With r²SCAN, we obtain for a near-interface O vacancy with added NH, for a-SiO2 on a-InGaZnO4 (a-InGaZnO4 side of interface 1, d = 2.2 Å) (remark: one site in one model; a metastable level in HSE06; the glass itself may hold the carrier; the passivant doesn't stay bonded at the defect; the defect moves or rebonds away from this site; includes a wider rearrangement of the stack; the same calculation in HSE06 missed its lab check) a (+3/+2) charge transition level above the a-InGaZnO4 VBM of 0.72 eV.